{"compound": "LaZrSbO6", "space_group": "P312", "method": "DFT-PBEsol", "G_H [GPa]": 53.14, "Young's modulus E in the Hill approximation [GPa]": 140.8, "elastic stiffness c11 [GPa]": 246.3, "elastic stiffness c12 [GPa]": 126.7, "elastic stiffness c13 [GPa]": 94.01}
{"compound": "LaYS2", "space_group": "R3m", "method": "PET-OMat-S (machine-learned potential)", "G_H [GPa]": 44.71, "Young's modulus E in the Hill approximation [GPa]": 113.0, "elastic stiffness c11 [GPa]": 126.5, "elastic stiffness c12 [GPa]": 48.17, "elastic stiffness c13 [GPa]": 58.14, "elastic stiffness c33 [GPa]": 139.5}
{"compound": "Be2SnSiP4", "space_group": "I-4", "method": "PET-OMAD-S (machine-learned potential)", "G_H [GPa]": 52.36, "Young's modulus E in the Hill approximation [GPa]": 129.9, "elastic stiffness c11 [GPa]": 134.4, "elastic stiffness c12 [GPa]": 57.23, "elastic stiffness c13 [GPa]": 58.33, "elastic stiffness c33 [GPa]": 132.8}
{"compound": "RbLuO2", "space_group": "P63/mmc", "method": "PET-OMAD-S (machine-learned potential)", "G_H [GPa]": 53.30, "Young's modulus E in the Hill approximation [GPa]": 135.7, "elastic stiffness c11 [GPa]": 170.8, "elastic stiffness c12 [GPa]": 70.00, "elastic stiffness c13 [GPa]": 63.72, "elastic stiffness c33 [GPa]": 159.4}
{"compound": "HgZn2SeTe2", "space_group": "Imm2", "method": "PET-OMAD-S+D3(BJ) (machine-learned potential)", "G_H [GPa]": 19.43, "Young's modulus E in the Hill approximation [GPa]": 52.09, "isotropic Poisson ratio (VRH)": 0.341, "polycrystalline longitudinal sound velocity [km s⁻¹]": 3.437, "aggregate shear-wave velocity V_S [km s⁻¹]": 1.689, "θ_D^el [K]": 188.1}
{"compound": "SrNi2Ga3", "space_group": "P6/mmm", "method": "PET-OMat-S (machine-learned potential)", "G_H [GPa]": 41.55, "Young's modulus E in the Hill approximation [GPa]": 106.5, "elastic stiffness c11 [GPa]": 120.9, "elastic stiffness c12 [GPa]": 43.93, "elastic stiffness c13 [GPa]": 66.61, "elastic stiffness c33 [GPa]": 151.5}
{"compound": "Na3TeO3F3", "space_group": "R3", "method": "SevenNet-l3i5 (machine-learned potential)", "G_H [GPa]": 22.79, "Young's modulus E in the Hill approximation [GPa]": 57.87, "elastic stiffness c11 [GPa]": 82.93, "elastic stiffness c12 [GPa]": 33.19, "elastic stiffness c13 [GPa]": 24.17, "elastic stiffness c33 [GPa]": 56.69}
{"compound": "Cu2SiSeTe2", "space_group": "Cmc21", "method": "PET-OMat-S (machine-learned potential)", "G_H [GPa]": 22.91, "Young's modulus E in the Hill approximation [GPa]": 60.23, "isotropic Poisson ratio (VRH)": 0.314, "polycrystalline longitudinal sound velocity [km s⁻¹]": 3.929, "aggregate shear-wave velocity V_S [km s⁻¹]": 2.045, "θ_D^el [K]": 233.9}